| crystal | symmetry | functional | bulk modulus K calculated within the RPA [GPa] |
|---|---|---|---|
| ThScAu2InSn | P-4m2 | the RPA on the bulk modulus (on r2SCAN's orbitals) | 101 |
| Th4AuAs3 | I4/mmm | the RPA on the bulk modulus (on r2SCAN's orbitals) | 110 |
| Zr4TaNbN6 | Pm | the RPA on the bulk modulus (on r2SCAN's orbitals) | 288 |
| MoRe4C3 | P-6m2 | the RPA on the bulk modulus (on r2SCAN's orbitals) | 394 |
| PaBC | Cmcm | the RPA on the bulk modulus (on r2SCAN's orbitals) | 252 |
| Pd2PtCuHg2 | P3m1 | the RPA on the bulk modulus (on r2SCAN's orbitals) | 161 |
| PaSc3Ir4Sb4 | P-43m | the RPA on the bulk modulus (on r2SCAN's orbitals) | 139 |
| AgSnTe2 | Pmmn | the RPA on the bulk modulus (on r2SCAN's orbitals) | 59 |
| NiCuCd2Zn2 | C2/m | the RPA on the bulk modulus (on r2SCAN's orbitals) | 109 |
| Ti4VCo2B12 | Immm | the RPA on the bulk modulus (on r2SCAN's orbitals) | 262 |
| Ti2VMoB8 | R3m | the RPA on the bulk modulus (on r2SCAN's orbitals) | 267 |
| Ti3TaC4 | P4/mmm | the RPA on the bulk modulus (on r2SCAN's orbitals) | 280 |